Computed values

| Formula | Symmetry | System | Theory | Remark | Result |
|---|---|---|---|---|---|
| monoclinic PtGeSTe | C2/m | - | DFT-HSE06 | - | volume 21.5 Å³ per atom |
| LuSH | P63/mmc | - | PET-OMat-S (machine-learned potential) | without LO-TO splitting | highest zone-center phonon 1240 cm⁻¹ |
| trigonal Pt3In2Cu | P-3m1 | with the lattice vectors of Pt3Ag2Cu | DFT-r2SCAN | - | mean distance to the nearest neighbour 2.696 Å; mean distance from the In site to its 12 nearest neighbours 2.826 Å |
| cubic Ta6PdSb | Pm-3 | - | r2SCAN-L | - | calculated band gap 0.00 eV |
| rhombohedral Cs2AuBr | R-3m | with the lattice vectors of Cs2AuCl | r2SCAN+D3(BJ) | - | calculated band gap 3.22 eV |
| MgIn2GeN4 | I-4 | - | r2SCAN+rVV10 | - | volume 13.5 Å³ per atom |
| cubic RhCoAl2 | Fm-3m | - | DFT-PBEsol | - | density of states within about 0.2 eV of the Fermi level 0.393 states/eV per atom; mean Fermi velocity 3.834 10⁵ m/s; shear modulus (Hill average) 101.0 GPa; Young's modulus (Hill average) 259.9 GPa; elastic constant C11 296.9 GPa; elastic constant C12 155.3 GPa |
| CsRbS2 | Imm2 | - | DFT-HSE06 | - | calculated smallest direct gap 3.002 eV |
| rhombohedral MgHgS2 | R3m | - | DFT-r2SCAN | - | electron effective mass 0.14 electron masses |
| tetragonal BaCoCuP2 | I-4m2 | - | DFT-r2SCAN | without LO-TO splitting | highest zone-center phonon 341 cm⁻¹ |
| tetragonal CaHfGa | P4/nmm | - | vdW-DF3-opt2 | - | formation energy -0.28 eV per atom |
| tetragonal Y4ZrAl5 | P4/mmm | - | PET-OMat-S (machine-learned potential) | - | volume 22.6 Å³ per atom |
| tetragonal MgYZn2Hg | I-4m2 | - | DFT-HSE06 | - | density of states within about 0.2 eV of the Fermi level 0.444 states/eV per atom |
| cubic RbKBr2 | Fm-3m | - | DFT-PBEsol | - | static dielectric constant 8.6 |
| monoclinic Ga2Al3O8 | C2/m | (010)-plane biaxial strain: +2% | DFT-PBEsol | - | volume 10.0 Å³ per atom |
| trigonal MgZn3Se2Te2 | P3m1 | - | vdW-DF2 | - | lowest optical phonon at the zone centre (negative if imaginary) 32.76 cm⁻¹ |